DFT results

Task: estimate the r²SCAN+rVV10 result for Ia-3 La2O3(110) on Fm-3m Ir(100) (remark: an idealized interface; this method failed its lab check).
Answer: inverse interface capacitance with relaxed ions 0.3 m²/F and added equivalent oxide thickness with relaxed ions 0.1 Å

Task: estimate the r²SCAN+rVV10 result for a c-BN(110)/bcc Mo(110) stack (remark: an idealized interface; this method failed its lab check).
Answer: inverse interface capacitance with relaxed ions -1.7 m²/F and added equivalent oxide thickness with relaxed ions -0.6 Å